Calculated properties

Formula & Space group & System & Method & Result \\
\hline
TeI2Br & P-421m & - & r2SCAN+D4 & principal EFG component V$_{zz}$ at I 87.24 10²¹ V/m²; iodine quadrupole asymmetry parameter 0.12; highest pure quadrupole resonance frequency of iodine-127 434.2 MHz \\
Li$_{3}$(N$_{3}$)Cl$_{2}$ & C2/m, No. 12 & compare: mixture & PBE against the same mixture & energy above the competing phase assemblage with the Perdew-Burke-Ernzerhof functional 43 meV/atom \\
Sc3Ga3Al2O12 & Ia-3d & - & DFT-PBEsol & D$_{calc}$ 4.76 g cm⁻³ \\
Li$_{2}$TlGaS$_{4}$ & I$\bar{4}$, No. 82 & - & DFT-r2SCAN & mean atomic volume 22 Å3/atom \\